Calculated properties

Task: estimate the DFT-r2SCAN result for a Ga atom (with a share of the trapped electrons; neighbours O at 1.85, 1.87 and 1.92 Å; nearest metal In at 2.78 Å; 1.47 Å from the defect) at an O vacancy (charge 0; the missing O was bonded to 1 In, 1 Ga and 1 Zn; nearest metals Ga at 1.5 Å, In at 1.9 Å, Zn at 2.2 Å, Ga at 3.3 Å and Ga at 3.4 Å) in amorphous InGaZnO4 of low density (4.75 g/cm³) (remark: such values missed their lab check; a learned potential made the glass).
Answer: ⁷¹Ga quadrupole coupling constant (C_Q) -12.5 MHz and quadrupolar asymmetry parameter ηQ 0.74